* isolated slab with 6 metal-atom layers built from bulk ferroelectric Pca21 Hf$_{0.5}$Zr$_{0.5}$O$_2$ in the (001) orientation, polar axis c, Hf and Zr in alternate planes, 1×2 cell, with 2 × (OH⁻ added on the positive face and H⁺ added on the negative face), doped with 1 Ce for Hf per 53 Å² cell, dopants in the middle layers: one-shot HSE06 on r²SCAN+rVV10 orbitals and geometries (remark: not checked against measurements) solution energy (taking up fluorite CeO2 and giving off monoclinic HfO2) 0.427 eV per Ce